Within RPBE, Pt diffusion along the Σ5 (310)[001] symmetric tilt grain boundary in fcc Rh (remark: the same calculation in r2SCAN missed its lab check) is found to have an energy of the segregated solute minus that at its most stable site in bulk Rh of -0.16 eV.